At the HSE level, GaAsAl4N2P4 in Cm shows a ρ of 3.232 g/cm^3, a ⟨dNN⟩ of 2.044 Å, a cell length a of 6.181 Å, a cell length b of 10.72 Å, a c-axis lattice parameter of 6.473 Å and a β (conventional cell) of 104.3 °.